When AuO (space group C2/m) is calculated with r2SCAN+rVV10, the bulk over shear modulus is 4.10, the longitudinal sound speed is 2.64 km/s, the transverse sound speed is 1.13 km/s, the mean sound speed is 1.28 km/s, the Debye temperature is 155 K and the minimum lattice thermal conductivity is 0.45 W/(m K).
We ran r2SCAN+rVV10 on CrTi$_{4}$Te$_{8}$ (space group C2/m) and found that its states at Fermi level with spin-orbit coupling is 0.47 per eV per atom.
When RbSnF$_{5}$ (space group C2/c) is calculated with r2SCAN shifted to the HSE06 gap, the refractive index at 589 nm (along c) is 1.35, the refractive index at 589 nm (along b) is 1.37 and the refractive index at 589 nm (perpendicular to the bc plane) is 1.37.
We ran r2SCAN on LiMgN (lithium magnesium nitride) (space group Pnma) and found that its mean Bader basin volume (Li) is 3.0 Å³, its mean Bader basin volume (Mg) is 5.3 Å³ and its mean Bader basin volume (N) is 22.6 Å³.
When ScMn$_{2}$SiC (space group Cmcm) is calculated with r2SCAN, the states at the Fermi level per eV per atom of its element (Sc 3d) is 0.37, the states at the Fermi level per eV per atom of its element (Mn 3d) is 0.65, the states at the Fermi level per eV per atom of its element (Si 3p) is 0.10 and the states at the Fermi level per eV per atom of its element (C 2p) is 0.12.
We ran HSE06 on LiCeYS4 (space group Imma) and found that its theoretical band gap is 2.28 eV.
When Cu$_{2}$GaSe$_{2}$S (space group Cc) is calculated with r2SCAN, the volume is 20.2 Å³ per atom.
We ran r2SCAN on WMnRh2 (space group P4/mmm) and found that its nearest neighbours (Mn–Rh) is 2.69 Å and its nearest neighbours (W–Rh) is 2.69 Å.